Zr6C2PN (R3) by PET-OMAD-S (machine-learned potential) => Voigt–Reuss–Hill shear modulus 86.76 GPa, aggregate Young's modulus Y (VRH) 219.6 GPa, maximum zone-centre vibrational frequency of the computational cell 564.4 1/cm, mixing enthalpy with respect to R3c Zr<sub>3</sub>CN and R3c Zr<sub>3</sub>CP 13.18 meV/atom
CaHgGeSb2 (P-6m2), Na substituting for Ca, 1 in 6 by r²SCAN => substitution energy 1.08 eV
Hg2 Se1 Te2 Zn1 (Imm2, orthorhombic), (100) surface, 8.8 Å film by LDA => calculated E<sub>g</sub> (direct) 0.911 eV
Ga3 In3 Se4 Te2 (Cm, monoclinic), 2D slab, 2 layers by PBE+D3(BJ) (remark: doubtful) => VBM depth below vacuum 5.24 eV